{"formula": "HfSnGe2O8", "sg": "Imm2", "case": "(100) facet, 9.8 Å film", "xc": "HSE06 hybrid DFT", "ionization energy [eV]": 8.17}
{"formula": "LaPtI", "case": "2D form", "xc": "DFT-LDA", "ionization energy [eV]": 5.43}
{"formula": "V3PO7", "sg": "R3m", "case": "(11-20) surface, 8.0 Å film", "xc": "r2SCAN meta-GGA", "ionization energy [eV]": 4.62}
{"formula": "NaMn3O6", "sg": "C2/m", "case": "(010) facet, 4.2 Å film", "xc": "PBEsol+SOC", "ionization energy [eV]": 5.23}
{"formula": "Cs2IrFCl5", "sg": "I4mm", "case": "(100) facet, 7.1 Å film", "xc": "HSE03", "remark": "doubtful: this k-mesh is coarse for a metal", "ionization energy [eV]": 6.81}
{"formula": "InAl4N5", "sg": "I-4", "case": "(100) facet, 14.2 Å film", "xc": "r2SCAN meta-GGA", "ionization energy [eV]": 5.98}
{"formula": "YSiTe3", "sg": "P-31m", "case": "2D form, 2 layers", "xc": "optB88-vdW", "ionization energy [eV]": 5.79}
{"formula": "RbKCaH4", "sg": "I4mm", "case": "(100) facet, 8.8 Å film", "xc": "DFT-LDA", "ionization energy [eV]": 4.10}
{"formula": "ZnTe", "sg": "Pmmn", "case": "(010) surface, 19.8 Å film", "xc": "r2SCAN meta-GGA", "ionization energy [eV]": 5.28, "experimental value": "ZnTe (cubic): ionisation energy = 5.76 eV (298 K, photoelectric threshold)"}
{"formula": "Ga4AlSb5", "sg": "I-4", "case": "(100) facet, 9.7 Å film", "xc": "HSE06 hybrid DFT", "ionization energy [eV]": 5.10}
{"formula": "Pb4SnSe2Te3", "sg": "I4mm", "case": "(100) facet, 6.7 Å film", "xc": "WC", "ionization energy [eV]": 4.29}
{"formula": "strontium dithionate", "sg": "R3", "case": "2D form, 2 layers", "xc": "N12-SX", "ionization energy [eV]": 9.14}
{"formula": "VNbO4", "sg": "C2/c", "case": "(110) facet, 8.8 Å film", "xc": "HSE06 hybrid DFT", "ionization energy [eV]": 5.86}
{"formula": "In5NP2Sb2", "sg": "R3m", "case": "(11-20) surface, 4.2 Å film", "xc": "HSEsol", "remark": "doubtful: this k-mesh is coarse for a metal", "ionization energy [eV]": 5.65}
{"formula": "InAlN2", "sg": "Pna2_1", "case": "(010) facet, 10.0 Å film", "xc": "HSEsol", "ionization energy [eV]": 6.22}
{"formula": "LaCN2F", "case": "film with its surfaces parallel to the (110) planes, about 13 Å thick (on the ordered crystal's own axes), with H for the outermost F", "xc": "r2SCAN meta-GGA", "ionization energy [eV]": 5.47}
{"formula": "KPb2C2O6F", "sg": "P63/mmc", "case": "sheet, 2 layers", "xc": "r²SCAN+rVV10", "ionization energy [eV]": 5.50}
{"formula": "CaNbO4", "sg": "P-1", "case": "(110) facet, 3.7 Å film", "xc": "HSE06 hybrid DFT", "ionization energy [eV]": 7.12}
{"formula": "MgGa2Te4", "sg": "R-3m", "case": "2D form, 1 layer", "xc": "DFT-LDA", "ionization energy [eV]": 4.59}
{"formula": "CsMgTlTe2", "sg": "C2/m", "case": "(010) surface, 4.7 Å film", "xc": "r2SCAN meta-GGA", "ionization energy [eV]": 4.09}
{"formula": "SrScAgTe3", "sg": "P2_1/m", "case": "(100) facet, 16.2 Å film", "xc": "HSE06 hybrid DFT", "ionization energy [eV]": 5.59}
{"formula": "palladium selenite", "sg": "C2/m", "case": "2D form, 2 layers", "xc": "HSE06 hybrid DFT", "ionization energy [eV]": 6.16}
{"formula": "tantalum nitride", "sg": "I4_1md", "case": "(110) facet, 5.1 Å film", "xc": "DFT (PBEsol)", "ionization energy [eV]": 3.30}
{"formula": "Ca3Ag2F8", "sg": "P2/m", "case": "(100) surface, 13.3 Å film", "xc": "r2SCAN meta-GGA", "ionization energy [eV]": 5.72}